## the reaction MoO2Cl2(g) + 2 NH3(g) → Mo(s) + N2(g) + 2 HCl(g) + 2 H2O(g)
optB88-vdW//rev-vdW-DF2 results
remark: this method missed its lab check, putting depositions too far uphill
electronic contribution to the reaction energy: 2.39 eV
ΔG at 200 °C with each gas at 1 bar: 0.90 eV
ΔG at 300 °C with each gas at 1 bar: 0.64 eV
ΔG at 400 °C with each gas at 1 bar: 0.38 eV

## reaction Ru(cymene)(chd)(g) + 16 HCOOH(g) → Ru(s) + 32 CO(g) + 27 H2(g), chd: 1,3-cyclohexadiene, cymene: p-cymene
RPBE//rev-vdW-DF2 results
remark: this method missed its lab check, putting depositions too far uphill
electronic contribution to the reaction energy: 34.47 eV
ΔG at 200 °C with each gas at 1 bar: -0.51 eV
ΔG at 300 °C with each gas at 1 bar: -6.33 eV
ΔG at 400 °C with each gas at 1 bar: -12.19 eV